First-principles data

1. Sc$_4$HfN$_5$ [No. 71], sulfur interstitial: r2SCAN (remark: with one N atom pushed out of its site) binding energy of one added S atom -6.08 eV, volume that one added S atom takes up 20.9 Å³
2. GeAsTe$_2$ [No. 123], sulfur interstitial: r²SCAN+rVV10 (remark: for that concentration alone, with the framework broken) binding energy of one added S atom -0.77 eV
3. wurtzite MgTe, sulfur interstitial: r²SCAN+rVV10 binding energy of one added S atom -0.53 eV, volume that one added S atom takes up 13.1 Å³, change of the cell's net moment with one S atom added 0.00 μB
4. Hf$_2$TiN [No. 71], sulfur interstitial: r2SCAN binding energy of one added S atom 1.77 eV, volume that one added S atom takes up 13.1 Å³, change of the cell's net moment with one S atom added 0.00 μB
5. Ti$_4$Ga$_2$AlGe$_5$ [No. 119], sulfur interstitial: r2SCAN binding energy of one added S atom -1.27 eV, volume that one added S atom takes up 24.1 Å³, change of the cell's net moment with one S atom added 0.00 μB
6. Sc$_3$Ge$_2$ [No. 127], sulfur interstitial: r2SCAN binding energy of one added S atom 3.01 eV, volume that one added S atom takes up 11.6 Å³, change of the cell's net moment with one S atom added 0.50 μB
7. Zr$_4$N$_5$ [No. 12], sulfur interstitial: r2SCAN binding energy of one added S atom -1.64 eV, volume that one added S atom takes up 8.7 Å³, change of the cell's net moment with one S atom added 0.00 μB
8. HfMoC$_2$ [No. 160], sulfur interstitial: r2SCAN (remark: with one C atom pushed out of its site, with the framework broken) binding energy of one added S atom -3.82 eV
9. Hf$_3$N [No. 167], sulfur interstitial: r2SCAN binding energy of one added S atom 1.71 eV, volume that one added S atom takes up 13.1 Å³, change of the cell's net moment with one S atom added 0.00 μB
10. Pd$_5$B [No. 14], sulfur interstitial: r2SCAN binding energy of one added S atom -0.98 eV, volume that one added S atom takes up 19.9 Å³, change of the cell's net moment with one S atom added 0.00 μB
11. MnFe$_4$Si$_3$ [No. 38], sulfur interstitial: r2SCAN binding energy of one added S atom -0.85 eV, volume that one added S atom takes up 4.1 Å³, change of the cell's net moment with one S atom added -5.83 μB
12. D022 TiAl$_3$, sulfur interstitial: r2SCAN binding energy of one added S atom -1.83 eV, volume that one added S atom takes up 22.7 Å³, change of the cell's net moment with one S atom added 0.00 μB
13. Zr$_6$O$_2$N [No. 58], sulfur interstitial: r2SCAN (remark: with one O atom pushed out of its site, with the framework broken) binding energy of one added S atom 1.90 eV
14. Al$_8$Ge [No. 139], sulfur interstitial: r2SCAN (remark: sensitive to the k-mesh) binding energy of one added S atom -1.03 eV
15. HfTa$_2$C$_2$ [No. 71], sulfur interstitial: r2SCAN binding energy of one added S atom 1.22 eV, volume that one added S atom takes up 9.9 Å³, change of the cell's net moment with one S atom added 0.00 μB
16. Ba$_2$FeUO$_6$ [No. 225], sulfur interstitial: r²SCAN+U (remark: with one O atom pushed out of its site) binding energy of one added S atom -3.43 eV, volume that one added S atom takes up 24.0 Å³